With DFT (r2SCAN), we obtain for trigonal Ti₆NO₂ (11-20) (P-31m) (5.1 Å thick film) a mean distance to the nearest neighbour of 2.002 Å, a distance between the film's outermost nuclei of 3.816 Å and a shortest distance between two atoms of 1.955 Å. Calculations on monoclinic Ga₈Al₃ (100) (C2/m) (8.5 Å thick film) with DFT (r2SCAN) (remark: doubtful: the cells may differ in a second way, such as a distortion that only some of them made, so their differences needn't come from the stated change) yield a mean distance to the nearest neighbour of 2.662 Å, a distance between the film's outermost nuclei of 7.483 Å and a shortest distance between two atoms of 2.562 Å. With DFT (r2SCAN), we obtain for orthorhombic ZrNb₂C₃ (010) (Immm) (4.5 Å thick film) a mean distance to the nearest neighbour of 2.149 Å, a distance between the film's outermost nuclei of 2.401 Å and a shortest distance between two atoms of 2.097 Å. With DFT (r2SCAN), we obtain for the (101) surface of IrNi5Zn4 (P4/mmm) (5.2 Å film) a mean distance to the nearest neighbour of 2.433 Å, a distance between the film's outermost nuclei of 4.572 Å and a shortest distance between two atoms of 2.335 Å. Calculations on orthorhombic copper molybdate (110) (Cmcm) (4.8 Å thick film) with DFT (r2SCAN) yield a mean distance to the nearest neighbour of 1.793 Å, a distance between the film's outermost nuclei of 4.711 Å and a shortest distance between two atoms of 1.690 Å. Calculations on the (10-10) surface of ZrCu2Ga (P63/mmc) (3.6 Å film) with DFT (r2SCAN) yield a mean distance to the nearest neighbour of 2.547 Å, a distance between the film's outermost nuclei of 3.058 Å and a shortest distance between two atoms of 2.496 Å. Calculations on monoclinic Ag₄Al₇ (001) (C2/m) (19.7 Å thick film) with DFT (r2SCAN) yield a mean distance to the nearest neighbour of 2.784 Å, a distance between the film's outermost nuclei of 19.27 Å and a shortest distance between two atoms of 2.747 Å. Calculations on orthorhombic Hf₆CuZn₅ (001) (Immm) (20.7 Å thick film) with DFT (r2SCAN) yield a mean distance to the nearest neighbour of 2.807 Å, a distance between the film's outermost nuclei of 18.69 Å and a shortest distance between two atoms of 2.738 Å. With DFT (r2SCAN), we obtain for hexagonal MgTi₅ (11-20) (P-6m2) (4.4 Å thick film) a mean distance to the nearest neighbour of 2.744 Å, a distance between the film's outermost nuclei of 3.402 Å and a shortest distance between two atoms of 2.657 Å. Calculations on the (100) surface of Pt2Pd4In (C2/m) (8.6 Å film) with DFT (r2SCAN) yield a mean distance to the nearest neighbour of 2.704 Å, a distance between the film's outermost nuclei of 7.806 Å and a shortest distance between two atoms of 2.680 Å. Calculations on tetragonal uranium nitride chloride (100) (P4/nmm) (7.6 Å thick film) with DFT (PBEsol) yield a mean distance to the nearest neighbour of 2.399 Å, a distance between the film's outermost nuclei of 5.777 Å and a shortest distance between two atoms of 2.108 Å. With DFT (r2SCAN), we obtain for the (110) surface of ScAuZnIn (F-43m) (4.7 Å film) a mean distance to the nearest neighbour of 2.841 Å, a distance between the film's outermost nuclei of 3.134 Å and a shortest distance between two atoms of 2.759 Å. With DFT (r2SCAN), we obtain for tetragonal Hf₂AgCu (110) (P4mm) (14.1 Å thick film) a mean distance to the nearest neighbour of 2.751 Å, a distance between the film's outermost nuclei of 11.94 Å and a shortest distance between two atoms of 2.623 Å. With hybrid DFT (HSE06), we obtain for monoclinic ferrous pyrophosphate (010) (P2₁/c) (14.7 Å thick film) a mean distance to the nearest neighbour of 1.614 Å, a distance between the film's outermost nuclei of 13.80 Å and a shortest distance between two atoms of 1.499 Å. Calculations on the (100) surface of YAu (Cmcm) (5.5 Å film) with DFT (r2SCAN) yield a mean distance to the nearest neighbour of 2.961 Å, a distance between the film's outermost nuclei of 3.571 Å and a shortest distance between two atoms of 2.949 Å. Calculations on a 2D slab of monoclinic Hf₃SnSe₆Te₂ (Cm) (2L) with r2SCAN+D3(BJ) yield a mean distance to the nearest neighbour of 2.703 Å, a height between the outermost atoms of 9.926 Å and a mean spacing of the layers of 6.457 Å.